Simulation summary

At the HSE06 hybrid DFT level, the tetragonal Ba₂HfSe₄(100) surface [#139] (film 5.1 angstroms in thickness) shows a calculated direct band gap of 2.544 eV.
At the DFT (PBEsol) level, a (001) slab of monoclinic BaWO₄ (barium tungsten oxide) [#11] (film 14.6 angstroms in thickness) shows a calculated direct band gap of 2.591 eV.
At the HSEsol level, tetragonal CaTaNO₂ [#140] shows a calculated direct band gap of 2.382 eV and a directionally averaged hole effective mass (harmonic mean) of 0.391 m_0. Experiment gives CaTaNO2 (Pnma) an optical gap of 2.4 eV (powder, diffuse reflectance onset).
According to HSE06 hybrid DFT, the tetragonal Ca₂BiF(001) surface [#129] (film 8.8 angstroms in thickness) has a calculated direct band gap of 1.495 eV.
According to HSEsol, the rhombohedral In₂Ga₃AsSb₄(11-20) surface [#160] (film 8.8 angstroms in thickness) has a calculated direct band gap of 1.408 eV.
According to HSE06 hybrid DFT, the trigonal CsRbZn₂P₂(11-20) surface [#164] (film 10.2 angstroms in thickness) has a calculated direct band gap of 1.836 eV.
According to HSE06 hybrid DFT, a (101) slab of tetragonal YSeF (yttrium selenide fluoride) [#129] (film 10.1 angstroms in thickness) has a calculated direct band gap of 2.620 eV.
According to DFT (PBEsol), the monoclinic InAl₃Sb₄(010) surface [#8] (film 4.4 angstroms in thickness) has a calculated direct band gap of 1.435 eV.